First-principles data

Lu6CoO12 (R-3)
functional: optB88-vdW
density of states within about 0.4 eV of the Fermi level: 0.616 states/eV per atom
spin polarisation near the Fermi level: -44.00 %
largest spin moment on one atom: 1.320 μB

tetragonal AlAg (#123)
functional: RPA@r²SCAN
energy of formation: 0.0 eV per atom